DFT results

Task: estimate the PBE result for a (110) slab of ferrite (iron) (d_slab = 10.0 Å).
Answer: net magnetization 2.38 Bohr magnetons per atom

Q: What does r2SCAN give for the (001) monoclinic FeTi2S4 surface in C2/m, #12 (d_slab = 10.0 Å) (remark: doubtful)?
A: The DOS near EF (about ±0.2 eV) is 0.447 states/eV per atom.

Q: What does r2SCAN give for the (11-20) surface of TiCrC2 in R-3m (8.8 Å film)?
A: The work function φ is 4.42 eV.

Task: estimate the WC result for FeB-type HfSi in Pnma.
Answer: DOS near EF (about ±0.2 eV) 0.226 states/eV per atom

Q: What does PBE give for a neutral O vacancy (2-fold site) in tetragonal PbTiO3 in P4mm (under +0.5% of biaxial strain in the (001) plane, 30-atom cell, from the pure elements)?
A: The ΔEf is 4.74 eV.

Task: estimate the PBEsol result for the point defect Cu(Co) (next to 4 Co, 4 Fe and 4 Ni) in tetragonal MnFeCo3Ni3 in P-4m2, #115 (8.33% Cu-doped).
Answer: unit-cell edge length a 3.521 angstrom, unit-cell edge length c 6.875 angstrom, mean dopant–neighbour distance over the 12 closest atoms 2.474 angstrom and volume change per atom 0.483 %

Task: estimate the HSE06 result for the (11-20) rhombohedral Al2CTe surface in R3m, #160 (d_slab = 7.3 Å).
Answer: EA 3.63 eV

Task: estimate the rVV10 result for trigonal Sc2Ge2Se2S3 in P3m1, #156.
Answer: calculated band-gap energy 0.98 eV

Q: What does HSE06@PBE give for the (001) alpha-lead fluoride surface in Pnma, #62 (d_slab = 3.9 Å)?
A: The EA is 2.17 eV.

Task: estimate the SevenNet-l3i5 (machine-learned potential) result for a neutral Ti interstitial in Ti5Si3 in P63/mcm (32-atom cell, Si-rich).
Answer: ΔEf 3.27 eV

Q: What does PBE+D3(BJ) give for monoclinic Be3Cu in C2/m, #12?
A: The DOS near EF (about ±0.4 eV) is 0.144 states/eV per atom.

Task: estimate the r2SCAN+D3(BJ)-ATM result for a two-dimensional crystal of orthorhombic MoSSe in Pnma, #62 (2-layer slab).
Answer: E_vac − E_VBM 5.47 eV

Q: What does PBEsol give for a (11-20) thin film of CaPbTe2 (parent-cubic {110} orientation, with a thickness of about 9 Å)?
A: The E_vac − E_VBM is 4.72 eV.

Q: What does PBEsol give for the point defect As(Ta)^0 in orthorhombic ordered Ta0.5Nb0.5As0.5P0.5 in Imm2, #44 (simulation box of 36 atoms)?
A: The average displacement of first-nearest-neighbor atoms away from the defect site is 0.039 angstrom and the maximum host-atom displacement is 0.165 angstrom.

Task: estimate the PET-MAD-S 1.6 (machine-learned potential) result for tetragonal BiClF2 in P4/mmm, #123.
Answer: atomic volume 27.7 Å^3/atom

Q: What does LDA give for tetragonal dihafnium silicide in I4/mcm, #140?
A: The formation energy from the elements is -0.79 eV/atom.
Experiment gives it a formation enthalpy of -188.3 kJ/mol.

Q: What does r2SCAN give for Sn3Si2CGe4 in Imm2 (remark: doubtful: it includes the strain energy of another functional's geometry)?
A: The formation energy from the elements is 0.19 eV/atom.

Q: What does rev-vdW-DF2 give for the point defect v(Ta)^0 in hexagonal TaWTe4 in P-6m2, #187 (simulation box of 24 atoms)?
A: The average displacement of first-nearest-neighbor atoms away from the defect site is 0.019 angstrom and the maximum host-atom displacement is 0.119 angstrom.

Task: estimate the PBE result for trigonal Nb2Mn in P-3m1, #164.
Answer: unit-cell edge length a 4.356 angstrom, unit-cell edge length c 2.850 angstrom, density ρ 8.535 g/cc, average nearest-neighbour interatomic distance 2.677 angstrom and shortest nearest-neighbor distance 2.677 angstrom

Q: What does LDA give for monoclinic ordered Ga0.5In0.5P in C2/m, #12?
A: The DOS near EF (about ±0.4 eV) is 0.474 states/eV per atom.

Task: estimate the PBEsol result for the point defect Cd(Al) in orthorhombic aluminum nitride in Cmc2_1, #36 (biaxial ε∥ = +3% on (10-10), 12.5% Cd).
Answer: unit-cell edge length a 3.207 angstrom, b-axis lattice constant 5.437 angstrom, unit-cell edge length c 5.133 angstrom, mean dopant–neighbour distance over the 4 closest atoms 2.152 angstrom and volume change per atom 2.686 %

Task: estimate the PBEsol result for the point defect Ge(In) (site 1 of 2) in tetragonal AgCuIn2Te4 in I-4, #82 (substituted fraction x = 1/8) (remark: doubtful: it includes the strain energy of another functional's geometry).
Answer: substitution energy E_sub 1.05 eV

Q: What does LDA give for rhombohedral Sc2YInO6 in R3, #146?
A: The formation energy from the elements is -3.48 eV/atom.

Q: What does PBEsol give for cubic Ba2ZrPbO6 in Fm-3m, #225?
A: The unit-cell edge length a is 8.466 angstrom, the density ρ is 7.325 g/cc, the average nearest-neighbour interatomic distance is 2.267 angstrom and the Ba–neighbour distance averaged over the 12 closest atoms is 2.993 angstrom.